BaYAg₂ (110) surface in P4/mmm, #123, 5.3 Å film by PET-OMAD-S (machine-learned potential) => surface energy γ 0.55 J m⁻²
In₃AlAs₄ (112̄0) surface in P3m1, #156, 6.3 Å film by HISS (remark: doubtful: it includes the strain energy of another functional's geometry) => surface energy γ 0.62 J m⁻²
Fe₅CoNi₄ (110) surface in P4/mmm, #123, 7.0 Å film by MEAM (force field) => surface energy γ 2.11 J m⁻²
LaMn₃Ge₂ (101̄0) surface in P6₃/mmc, #194, 3.5 Å film by PET-OMat-S (machine-learned potential) => surface energy γ 1.55 J m⁻²
YAgOSe (112̄0) surface in R3̄m, #166, 7.9 Å film by PBEsol => surface energy γ 0.55 J m⁻²
RhPdAs in P-62m, (10-10) surface, 5.6 Å film by r2SCAN => surface energy γ 1.50 J m⁻²
V7Ru in I4/mmm, (100) surface, 8.4 Å film by HSE06 (remark: doubtful: it includes the strain energy of another functional's geometry) => surface energy γ 2.88 J m⁻²
Mg2Cd3STe4 in Cm, (010) surface, 4.5 Å film by HSE06 => surface energy γ 0.25 J m⁻²
Ti7Rh in Immm, (100) surface, 7.7 Å film by PET-OMAD-S (machine-learned potential) => surface energy γ 2.04 J m⁻²
Cr₈Rh (101) surface in I4/mmm, #139, 5.4 Å film by PET-OMat-S (machine-learned potential) => surface energy γ 2.86 J m⁻²
CsIF₆ (112̄0) surface in R3̄, #148, 16.2 Å film by r2SCAN => surface energy γ -0.06 J m⁻²
La₃Pd₂NiSn₃ (101̄0) surface in P6̄2m, #189, 13.1 Å film by HSE06 (remark: doubtful: it includes the strain energy of another functional's geometry) => surface energy γ 1.10 J m⁻²
RuCoCuAl (110) surface in F4̄3m, #216, 8.2 Å film by PBEsol => surface energy γ 2.08 J m⁻²
Mg₃YSc₃ (0001) surface in P6₃/m, #176, 7.8 Å film by r2SCAN => surface energy γ 1.08 J m⁻²
Co4AgSe8 in F-43m, (001) surface, 5.0 Å film by PBEsol => surface energy γ 0.39 J m⁻²
B₄PAsSb₂ (112̄0) surface in R3m, #160, 3.5 Å film by HISS (remark: doubtful: it includes the strain energy of another functional's geometry) => surface energy γ 0.99 J m⁻²
PuOF in P4/nmm, (100) surface, 5.9 Å film by r2SCAN (remark: doubtful: it includes the strain energy of another functional's geometry) => surface energy γ 0.85 J m⁻²
HgZn₃S₃Te (112̄0) surface in P3m1, #156, 6.0 Å film by r2SCAN => surface energy γ 0.28 J m⁻²
Mg6Bi2N in Fm-3m, (111) surface, 5.2 Å film by r2SCAN => surface energy γ 0.60 J m⁻²
HfV₂P (100) surface in Cmcm, #63, 6.7 Å film by HSE06 (remark: doubtful: it includes the strain energy of another functional's geometry) => surface energy γ 2.82 J m⁻²
SrCo₂Ga₂ (100) surface in P4/nmm, #129, 8.3 Å film by PBEsol => surface energy γ 1.24 J m⁻²
Rh₂Zn₄GeSi (112̄0) surface in P6̄m2, #187, 6.1 Å film by HSE06 (remark: doubtful: it includes the strain energy of another functional's geometry) => surface energy γ 1.38 J m⁻²
PtPdTe₄ (110) surface in C2/m, #12, 7.9 Å film by MACE-MPA-0 (machine-learned potential) => surface energy γ 0.56 J m⁻²
CuAlSTe (010) surface in Cc, #9, 11.9 Å film by N12 (remark: doubtful: it includes the strain energy of another functional's geometry) => surface energy γ 0.28 J m⁻²
HgZn4S3Te2 in Cm, (010) surface, 8.1 Å film by HSE06 => surface energy γ 0.24 J m⁻²
BeHgZn3Te5 in Imm2, (100) surface, 8.5 Å film by N12 (remark: doubtful: it includes the strain energy of another functional's geometry) => surface energy γ 0.19 J m⁻²
AgAuSn (110) surface in F4̄3m, #216, 6.8 Å film by HSE06 (remark: doubtful: it includes the strain energy of another functional's geometry) => surface energy γ 0.72 J m⁻²
Ag3PTe4 in Pmn21, (100) surface, 13.0 Å film by HSE06 => surface energy γ 0.19 J m⁻²
IrPt₃ (100) surface in P4/nmm, #129, 4.1 Å film by HSEsol (remark: doubtful: it includes the strain energy of another functional's geometry) => surface energy γ 2.67 J m⁻²
Sc₂HfNiCu₂Al₃ (010) surface in Amm2, #38, 12.0 Å film by mBEEF (remark: doubtful: it includes the strain energy of another functional's geometry) => surface energy γ 1.72 J m⁻²
MgZrRh in Pnma, (001) surface, 12.2 Å film by LDA (remark: doubtful: it includes the strain energy of another functional's geometry) => surface energy γ 2.05 J m⁻²
MoCoNi₂ (001) surface in Cmcm, #63, 6.2 Å film by r2SCAN+rVV10 => surface energy γ 2.85 J m⁻²